First-principles data

Task: estimate the HSE06 result for GaCrO4 (Cmcm).
Answer: calculated E_gap 2.21 eV

Q: What does r²SCAN+rVV10 give for Sc₂GeTe₄ (C2/m)?
A: The total magnetic moment per atom is 0.00 Bohr magnetons per atom.